Computed values

Formula & Case & Functional & Remark & Smallest-magnitude principal value of the ²⁷Al hyperfine tensor [MHz] & Aluminum-27 A-tensor principal value ranked second by magnitude [MHz] & Principal ²⁷Al hyperfine coupling of largest magnitude [MHz] \\
\hline
sapphire (aluminium oxide) & nitrogen dopant on an oxygen site adjacent to an interstitial copper atom, charge -1, spin 1/2, about C1 symmetry, nucleus: Al with 5 O at 1.79 to 2.08 Å and 1 Cu at 2.12 Å, with the most spin & HSE06 & this charge is never the stable one; the isotropic part lacks core polarization & 1091 & 1091 & 1182 \\
w-aluminum nitride & titanium dopant on an aluminum site adjacent to a zinc dopant on an aluminum site, charge +1, spin 1/2, about Cs symmetry, nucleus: Al with 4 N at 1.87 to 1.91 Å, 1.91 Å from the atom with the most spin & HSE06 & the isotropic part lacks core polarization & -22.0 & -25.5 & -26.3 \\